hexagonal ScRhAs in No. 189, (10-10)-oriented surface, d<sub>slab</sub> = 11.4 Å by r2SCAN => mean nearest-neighbour distance 2.590 Å, separation of the film's two opposite outermost atomic planes 10.20 Å, shortest interatomic distance 2.491 Å